Calculated properties

LAK run on PtAl₃ (space group Cmcm), neutral vacancy on the aluminum sublattice (12-fold site), 32-atom cell, Al-rich (remark: doubtful: it includes the strain energy of another functional's geometry) finished: E_form = 1.41 eV
hybrid DFT (HSE06) run on Ag4CuIn (space group Amm2), (010) surface, 4.4 Å film finished: N(E) within ~0.2 eV of E_F = 0.358 states/eV per atom